Calculated properties

| Crystal | Space group | Method | Volume [Å³/atom] |
|---|---|---|---|
| AlMn₂Sb | #4 | GGA-PBE | 15.2 |